Computed values

tetragonal FeIn₂Se₄ (iron indium selenide) [I-42m], (101) facet, 10.3 Å thick layer | DFT (r2SCAN) | surface formation energy: 0.47 J/m^2
hexagonal CdO (cadmium oxide) [P6₃/mmc], (0001) facet, 11.8 Å thick layer | DFT (LDA) | surface formation energy: 0.67 J/m^2 [expt.: CdO (Fm-3m): mean surface energy = 0.5 J/m² (rough surface enthalpy from heat of dissolution of powder, heat of solution calorimetry)]
Hf5NbRu6 [Immm], (001) surface, 6.8 Å film | DFT (PBEsol) | surface formation energy: 2.42 J/m^2
scheelite-type yttrium orthovanadate, (101) facet, 4.6 Å thick layer | PET-OMat-S (machine-learned potential) | surface formation energy: 0.56 J/m^2